formula & space group & case & functional & remark & surface energy [J/m²] \\
\hline
(010) Au$_2$GaTe$_3$ surface & Cc & d$_{slab}$ = 19.7 Å & PET-OMAD-S (machine-learned potential) & - & 0.3 \\
(010) Ga$_3$P$_2$As surface & Cc & d$_{slab}$ = 17.5 Å & DFT (PBEsol) & - & 0.8 \\
HoCd2 & P6/mmm & (11-20) surface, 9.8 Å film & SevenNet-l3i5 (machine-learned potential) & - & 0.7 \\
Cs4KH5 & R-3m & (11-20) surface, 8.6 Å film & DFT (PBEsol) & - & 0.2 \\
(001) TiTa$_6$W$_5$ surface & Immm & d$_{slab}$ = 20.5 Å & HSE06 hybrid DFT & doubtful: it includes the strain energy of another functional's geometry & 3.1 \\
(101) V$_2$MoAu surface & P4/nmm & d$_{slab}$ = 9.0 Å & r2SCAN meta-GGA & - & 2.6 \\
(10$\bar{1}$0) La$_3$AuGa$_3$Ge$_2$ surface & P$\bar{6}$2m & d$_{slab}$ = 18.9 Å & HISS & doubtful: it includes the strain energy of another functional's geometry & 0.8 \\
(010) LaCrS$_3$ surface & Pnma & d$_{slab}$ = 3.8 Å & r²SCAN+rVV10 & doubtful: it includes the strain energy of another functional's geometry & 0.8 \\